r²SCAN gives an O atom (bonded to 1 In, 1 Ga and 1 Zn; 2.65 Å from the defect) at an O vacancy holding one H (charge -1; as H on metal; the missing O was bonded to 1 In, 1 Ga and 1 Zn; nearest metals Ga at 1.8 Å, Zn at 1.9 Å, Zn at 2.5 Å, In at 2.7 Å and Ga at 3.6 Å) in a-In–Ga–Zn–O with cation ratio In:Ga:Zn = 2:1:2 (remark: not checked against measurements; a learned potential made the glass; it may ionize in a larger cell; metals trap two of the electrons, and in HSE06 such forms are almost never as stable as charge +1; without the cell's charged background, about 0.2 eV higher per unit of positive charge; with the core hole its sign may differ) an O 1s binding energy shift in the initial-state approximation, relative to the O mean in the pristine film of -0.01 eV and a defect-induced initial-state shift in the O 1s binding energy of the same atom of -0.09 eV.